CuMn₅ (Cmmm) by vdW-DF (remark: doubtful: the run may have ended in a false, metastable or unconverged electronic or spin state) → magnetic moment 0.00 μB/atom
VRu2Si (Fm-3m), at 7.5 GPa by LAK (remark: not the ground state) → magnetic moment 0.25 μB/atom